First-principles data

1. Ba5Ga5Sn [P-6m2], Pb substituting for Sn, 1 in 4: HSE06 (remark: doubtful) electronic density of states near the Fermi level (within about 0.4 eV) 0.268 states/eV per atom
2. WTiMo₂S₈ [#25], point defect Sc(Mo) (site 2 of 2), substitution level 1/4: r2SCAN+D3(BJ)-ATM electronic density of states near the Fermi level (within about 0.4 eV) 0.249 states/eV per atom
3. Sc<sub>3</sub>Ni<sub>4</sub>Ge<sub>2</sub>Si<sub>2</sub> [Immm]: OFR2 electronic density of states near the Fermi level (within about 0.4 eV) 0.509 states/eV per atom
4. Si<sub>4</sub>C [C2/m], neutral Si vacancy defect (site 3 of 4), cell size N<sub>atoms</sub> = 30: LDA electronic density of states near the Fermi level (within about 0.4 eV) 0.202 states/eV per atom
5. Ni5InP [P4/mmm]: LDA (VWN) electronic density of states near the Fermi level (within about 0.4 eV) 0.422 states/eV per atom
6. Hf<sub>3</sub>N [R-3c], Ti replacing Hf, 1-in-24 replacement: r2SCAN+SOC electronic density of states near the Fermi level (within about 0.4 eV) 0.603 states/eV per atom
7. TaNb<sub>5</sub>As<sub>2</sub>P<sub>4</sub> [Cm], neutral Ta on the Nb site (site 4 of 5), cell size N<sub>atoms</sub> = 36: r2SCAN+SOC electronic density of states near the Fermi level (within about 0.4 eV) 0.214 states/eV per atom
8. Ca<sub>3</sub>Au<sub>4</sub> [R-3], Ag replacing Au (site 1 of 3), 1-in-16 replacement: GAM electronic density of states near the Fermi level (within about 0.4 eV) 0.434 states/eV per atom